Calculated properties

HgZn2S2Te (P3m1) | r2SCAN | E_form -0.5 eV per atom
BeHgZnS₃ (Imm2, No. 44) | LDA (remark: doubtful: it includes the strain energy of another functional's geometry) | E_form -0.7 eV per atom
ZnIn₂GeN₄ (I4̄2m, No. 121) | PBEsol | E_form -0.1 eV per atom
AlGa₃P₂As₂ (R3m, No. 160) | MACE-MPA-0 (machine-learned potential) | E_form -0.4 eV per atom
Sb5Se4 (I4/m) | LDA (remark: doubtful: it includes the strain energy of another functional's geometry) | E_form 0.1 eV per atom
Ta₆PtAl (Pm3̄, No. 200) | HSE06 (remark: doubtful: it includes the strain energy of another functional's geometry) | E_form -0.4 eV per atom
Zn₂In₃MnS₈ (R3̄m, No. 166) | LDA (remark: doubtful) | E_form -0.7 eV per atom
MgCuS₂ (P3m1, No. 156) | PET-MAD-S 1.6 (machine-learned potential) | E_form -0.9 eV per atom